TaFeSi₂ (Immm), (112) facet by DFT (r2SCAN) => surface energy γ 2.27 J m⁻²
MnTi2O6 (P42/mnm), neutral Mn vacancy, Mn-rich by r2SCAN+U => formation energy E_f 9.28 eV